Calculated properties

Calculations on orthorhombic BaFeSi4O10 (P21212) with r²SCAN+U and HSE06 yield a largest clamped film e31f of 0.20 C/m² and a largest harvesting figure of 0.5 GPa.
With r²SCAN+rVV10 and r²SCAN, we obtain for monoclinic BiIn3S4 (Cc) a largest clamped film e31f of 0.72 C/m² and a largest harvesting figure of 3.0 GPa.
Calculations on trigonal lanthanum gallium silicate (P3) with DFT (r2SCAN) yield a largest clamped film e31f of 2.90 C/m² and a largest harvesting figure of 22.6 GPa.
Calculations on rhombohedral tripotassium tetracyanocuprate (R3c) with DFT (r2SCAN) yield a largest clamped film e31f of 0.28 C/m² and a largest harvesting figure of 1.8 GPa.